Simulation summary

| Crystal | Functional | Remark | Decadic logarithm of the maximum rate coefficient in s⁻¹ at 300 °C in 100 Pa of N2 |
|---|---|---|---|
| gas-phase reaction BCl3 → BCl2 + Cl | a collision-limit estimate on r2SCAN-D4//PBE0-D3(BJ) with Lindemann falloff | not checked against measurements | -30.2 |